First-principles data

| compound | system | functional | remark | ionization energy [eV] |
|---|---|---|---|---|
| GeSc2Se2Te2 | sheet | HSEsol | doubtful | 6.14 |
| Mo2SSe3 | atomically thin sheet, isotropic in-plane strain of +1.5% | r2SCAN meta-GGA | doubtful | 5.83 |